Calculated properties

Q: What does DFT (r2SCAN) give for Li₂BiSbO₆ [#34]?
A: The magnetic moment is 0.00 μB per atom.

Q: What does DFT (r2SCAN) give for ordered Ba₀.₇₅Sr₀.₂₅Cu₂Te₂ [#6]?
A: The magnetic moment is 0.00 μB per atom.

Task: estimate the DFT (r2SCAN) result for MnTi2O5 [Pbam].
Answer: magnetic moment 0.00 μB per atom

Q: What does r2SCANh give for In₁₂Ga₁₁Sn₂P₂₃ [#25]?
A: The magnetic moment is 0.00 μB per atom.

Task: estimate the DFT (r2SCAN) result for ordered Mg₀.₅Zn₀.₅SiP₂ [#82].
Answer: magnetic moment 0.00 μB per atom

Task: estimate the r2SCAN+U result for lanthanum cobalt oxide [#11].
Answer: magnetic moment 0.00 μB per atom
In the lab, LaCoO3 (phase not stated) shows a saturation moment per atom of 0.14 μB (film, 10 K, epitaxially strained on LSAT(111)).

Q: What does DFT (r2SCAN) give for Ti₇MoN₈ [#194]?
A: The magnetic moment is 0.00 μB per atom.

Task: estimate the r2SCAN+rVV10 result for Mg₃In₄ [#148].
Answer: magnetic moment 0.00 μB per atom

Q: What does DFT (PBEsol) give for Ti₄V₅ [#139]?
A: The magnetic moment is 0.00 μB per atom.

Task: estimate the BEEF-vdW result for KBiO2 [C2/c].
Answer: magnetic moment 0.00 μB per atom

Q: What does r2SCAN+rVV10 give for Cs8Ga27As19 [R3]?
A: The magnetic moment is 0.00 μB per atom.

Task: estimate the DFT (r2SCAN) result for Ti2AgCd [P4mm].
Answer: magnetic moment 0.00 μB per atom

Q: What does DFT (r2SCAN) give for HgAl₄ [#147]?
A: The magnetic moment is 0.00 μB per atom.

Task: estimate the DFT (r2SCAN) result for Hf₅Sb₃ [#193].
Answer: magnetic moment 0.00 μB per atom

Q: What does DFT (r2SCAN) give for NiBe3 [Fm-3m]?
A: The magnetic moment is 0.00 μB per atom.

Task: estimate the r2SCAN+rVV10 result for CdZn2O3 [R3m].
Answer: magnetic moment 0.00 μB per atom